Simulation summary

## Dy2O3 (Ia-3), interstitial Na, with the pure elements as reservoirs
r2SCAN with HSE06 band edges results
remark: a lower state may be missing; the guest's 4f shell is frozen; not checked against measurements
formation energy with Fermi level in mid gap: 0.36 eV

## the reaction Rh(CH2CHCH2)(CO)2* → Rh(CH2CCH2)(CO)2* + H* on Si-terminated MnP-type RhSi(011) (axes b < a < c) precovered with 12.6 H per nm², 1.58 nm² cell
rev-vdW-DF2 results
remark: the layer rearranges into a higher form than its reference, and a lower one may exist; the barrier may be too low, as DFT didn't follow the whole path
C-H distance in the transition state (breaking bond): 1.64 Å
magnitude of the transition state's imaginary frequency (rigid slab): 935 cm-1
net Bader charge on the adsorbate in the transition state: -1.03 e
zero-point correction to the forward barrier: -0.21 eV

## amorphous In-Ga-Zn-O (In:Ga:Zn = 1:2:1), O atom (bonded to 1 In and 2 Ga; 2.82 Å from the defect) at an O vacancy holding one H (charge -1; as H on metal; the missing O was bonded to 1 In, 1 Ga and 1 Zn; nearest metals Zn at 1.7 Å, Ga at 1.9 Å, In at 2.6 Å, Ga at 3.0 Å and Ga at 3.4 Å)
r²SCAN results
remark: such values missed their lab check; a learned potential made the glass; it may ionize in a larger cell; metals trap two of the electrons, and in HSE06 such forms are almost never as stable as charge +1
quadrupole coupling C_Q of ¹⁷O: 5.31 MHz
field-gradient asymmetry η: 0.51

## 4H-SiC (P63mc), H on C's site, 4H polytype, quasi-cubic (k) C site, charge -1, H relaxed off the site, no free-carrier scattering, averaged over directions
r2SCAN + T-matrix and Boltzmann transport results
remark: this method missed its lab check on dopants that give free carriers; the defect's scattering is probably a little low; rough, as it's largely extrapolated to long waves; rough, as a distortion around the defect is nearly unstable
lattice thermal conductivity at 300 K (1e21 defects/cm³): 28.5 W/(m K)

## the reactant complex of the gas-phase ligand exchange Pt(CH3)2(cod) + Al(CH3)2Cl → Pt(CH3)(cod)Cl + Al(CH3)3, singlet; cod: 1,5-cyclooctadiene
ωB97X-D3(BJ) results
Al-C distance (bond that the reaction forms): 2.88 Å
Al-C Mayer bond order (bond that the reaction forms): 0.10

## In_Hf near the a-HfO2/a-In3GaZn2O8 interface, d = 2.1 Å from interface 1 into a-HfO2, local coordination 8 × O
HSE results
remark: one site in one model; a metastable level; this method missed its lab check
transition level above valence band of amorphous In3GaZn2O8 (0/-1): 0.71 eV
transition level below conduction band of amorphous In3GaZn2O8 (0/-1): 1.56 eV
transition level above valence band of amorphous HfO2 (0/-1): 1.14 eV
transition level below conduction band of amorphous HfO2 (0/-1): 4.41 eV

## amorphous In-Ga-Zn-O (In:Ga:Zn = 2:1:2), metal with a share of the trapped electrons at interstitial H (charge -1; with two electrons trapped on metals)
LAK on r2SCAN geometries results
remark: such values missed their lab check, which had only other elements; a learned potential made the glass; most sites may ionize in a larger cell; some sites aren't minima in HSE06; most sites include a lasting rearrangement of the glass; most sites are probably less stable than at charge +1
size of the quadrupole coupling C_Q of ¹¹⁵In (mean over 34 sites where that is In): 280 MHz
size of the quadrupole coupling C_Q of ¹¹⁵In (lowest of 34 sites where that is In): 109 MHz
size of the quadrupole coupling C_Q of ¹¹⁵In (highest of 34 sites where that is In): 432 MHz
scatter (1σ) of the size of the quadrupole coupling C_Q of ¹¹⁵In (over 34 sites where that is In): 81 MHz
size of the quadrupole coupling C_Q of ¹¹⁵In (mean over the 8 sites where it's bonded to 3 O): 347 MHz
size of the quadrupole coupling C_Q of ¹¹⁵In (mean over the 16 sites where it's bonded to 4 O): 256 MHz

## the reaction Ni(iPr-dad)2* → Ni(iPr-dad)* + iPr-dad* on Al/Ni-terminated NiAl(110) precovered with 4.9 C2H5 per nm², 1.64 nm² cell, iPr-dad: 1,4-diisopropyl-1,4-diazabutadiene
harmonic transition-state theory on optB88-vdW//rev-vdW-DF2 results
remark: the same calculation in rev-vdW-DF2 missed its lab check on clean surfaces' barriers; a lower path may have been missed; may be too fast, as any rise to the separated fragments isn't counted
log10 of the forward rate constant in s⁻¹ (200 °C): -11.2
log10 of the forward rate constant in s⁻¹ (300 °C): -6.8
log10 of the forward rate constant in s⁻¹ (400 °C): -3.8
log10 of the reaction probability per collision from the gas (300 °C, if the layer doesn't block it): -16.7